compound  symmetry  case  method  remark  result
InGa7Te2Se6  P3m1  at 6 GPa  r2SCAN+D3(BJ)  -  unit cell dimension a 3.737 Å; unit cell dimension c 30.79 Å; density 5.939 g/cm^3; mean distance to the closest neighbouring atom 2.443 Å; d_min(Te–first shell) 2.557 Å; largest Te–ligand distance in the first coordination shell 2.717 Å
monoclinic C5H5FIN  P2_1/m  under an applied pressure of 1.5 GPa  LDA  -  calculated bandgap 1.88 eV
orthorhombic copper bismuth oxide CuBiO2  Pma2  under an applied pressure of 10 GPa  LDA  doubtful: the gap is so narrow that the bands may be crossed or inverted  calculated direct band gap 0.226 eV
tetragonal TaTi5Fe4Cu2 intermetallic  I4/mmm  -  MACE-MPA-0 (machine-learned potential)  -  volume per atom 13.7 Å³/atom
rhombohedral cobalt nickel oxide CoNiO3  R-3  -  r2SCAN  -  magnetic moment per atom 0.20 μB per atom
trigonal magnesium beryllium mercury telluride MgBeHg2Te4  P3m1  -  PBEsol  -  volume per atom 31.2 Å³/atom
rhombohedral CdIn4Sb4S  R3m  -  PBEsol  -  E_f -0.15 eV/atom
orthorhombic C5H7Cl2N5  Pnma  -  LDA  doubtful  directionally averaged hole effective mass (harmonic mean) 2.546 m_e
triclinic C10H2CuF12O4  P-1  under an applied pressure of 3 GPa  HSE06+D3(BJ)  -  largest single-site spin moment (m_max) 0.717 Bohr magnetons
orthorhombic ordered Na0.75Li0.25O  Amm2  -  r2SCAN  doubtful: it relaxed to a cell whose proportions differ from the given one's by over 8%  directionally averaged hole effective mass (harmonic mean) 7.469 m_e
tetragonal tantalum cobalt aluminum arsenide Ta2Co2AlAs  I-42d  -  SevenNet-0 (machine-learned potential)  without LO-TO splitting  maximum zone-center phonon frequency (no LO-TO splitting) 272 1/cm
orthorhombic ordered Cd0.2Mg0.8S0.6Te0.4  Imm2  -  r2SCAN  -  E_f -1.23 eV/atom